{"compound": "Zr2S3", "space_group": "Fddd", "method": "DFT-r2SCAN", "atomic volume [Å³ per atom]": 20.5}
{"compound": "Bi4Te3S3", "space_group": "R3m", "method": "rev-vdW-DF2", "atomic volume [Å³ per atom]": 30.3}
{"compound": "Mg15HgSn16As16P16", "space_group": "C2", "method": "HSEsol", "atomic volume [Å³ per atom]": 25.7}
{"compound": "Na2ZnSiSe4", "space_group": "I-4", "method": "r2SCAN+rVV10", "atomic volume [Å³ per atom]": 25.0}